Simulation summary

PBEsol gives the band of the antisymmetric Ru-C stretch of CH bonded to two C and Ru (one mode per cell) at the reacting site after the step O-H* + Ru(EtCp)(dmpd) → O-Ru(EtCp)* + Hdmpd (dmpd = 2,4-dimethylpentadienyl) on OH-terminated α-cristobalite SiO2(101) with 4.9 single Si-OH groups per nm² (supercell cross-section 1.6 nm²) (remark: such values missed their lab check in r2SCAN+rVV10; the product may have lower forms) a harmonic wavenumber of 491 cm-1.
HSE06 gives a C-for-O substitution next to a Zr-for-Hf substitution in HfO2 (hafnium(IV) oxide) [No. 29] (charge -1, spin 1/2, on the O site with 4 Hf at a mean 2.18 Å, about C1 symmetry, nucleus: Zr with 6 O at 2.05 to 2.29 Å and 1 C at 2.19 Å, part of the defect, 2.19 Å from the atom with the most spin) (remark: this charge is never the stable one; the isotropic part is numerically unsure by about 3 MHz; the electron may be partly the host's own; the isotropic part lacks core polarization) a principal ⁹¹Zr hyperfine value (smallest in size) of -30.6 MHz, a principal ⁹¹Zr hyperfine value (middle in size) of -35.4 MHz and a principal ⁹¹Zr hyperfine value (largest in size) of -59.3 MHz.
transition-state theory with Eckart tunneling on PW6B95-D3(BJ)//ωB97X-D3(BJ) predicts that the gas-phase formation of Ta(CH3)2(PH2)Cl2 and CH4 from Ta(CH3)3Cl2 and PH3 by protonolysis (remark: the same calculation in ωB97M-V missed its lab check on rates) has a log10 of the rate constant in cm³ molecule⁻¹ s⁻¹ (100 °C, high-pressure limit) of -27.1, a log10 of the rate constant in cm³ molecule⁻¹ s⁻¹ (200 °C, high-pressure limit) of -24.4, a log10 of the rate constant in cm³ molecule⁻¹ s⁻¹ (300 °C, high-pressure limit) of -22.5 and a log10 of the rate constant in cm³ molecule⁻¹ s⁻¹ (400 °C, high-pressure limit) of -21.2.
optB88-vdW//rev-vdW-DF2 gives the reaction Ru(Me-amd)2(CO)2* → Ru(CH3NC(CH3)NCH2)(Me-amd)(CO)2* + H* on Ru(0001) precovered with 5.7 CO per nm² (1.59 nm² cell, Me-amd: N,N'-dimethylacetamidinate) (remark: the same calculation in rev-vdW-DF2 missed its lab check on clean surfaces' barriers) an activation barrier from the adsorbed reactant of 0.65 eV and an energy of the transition state relative to the gas-phase reactant of -3.63 eV.